First-principles data

When TaV2B4 [Immm] is calculated with r²SCAN, the G is 235.8 GPa and the elastic modulus is 560 GPa.

We ran r²SCAN on Fe4LaB4 [P42/n] and found that its net magnetic moment μ is 0.00 μB per atom.

When Cr3O6H2 [C2/m] is calculated with r²SCAN+U, the volume is 8.5 Å^3/atom.

When MnSeO3 [P-31m] is calculated with r²SCAN+U, the net magnetic moment μ is 0.00 μB per atom.